First-principles data

At the DFT-PBEsol level, a nanosheet of rhombohedral TaAsBr [R3m, No. 160] (3-layer stack) shows a density of states within about 0.2 eV of the Fermi level of 0.979 states/eV per atom.
According to PBE+D3(BJ), a nanosheet of trigonal VS₂ (vanadium sulfide) [P-3m1, No. 164] (4-layer stack) has a density of states within about 0.2 eV of the Fermi level of 0.694 states/eV per atom.